Computed values

B2 YbIr, (110) slab, 9.3 Å thick film; r²SCAN; γ_surf 1.53 J m-2
monoclinic Ag2In2GeO6 (C2/m), (110) slab, 9.4 Å thick film; mBEEF (remark: doubtful: it includes the strain energy of another functional's geometry); γ_surf 0.99 J m-2